In4GaP5 (I-4, No. 82)
functional: r2SCAN meta-GGA
hole eff. mass (directional harmonic avg.): 0.181 mₑ

Ca2Zn2SO3 (Pmm2, No. 25)
functional: DFT (PBEsol)
hole eff. mass (directional harmonic avg.): 0.476 mₑ